delafossite LuAgO2(0001) surface, terminated by a half-occupied layer of Ag over O
functional: r2SCAN meta-GGA
outer atoms move out from slab middle (Ag): -0.69 Å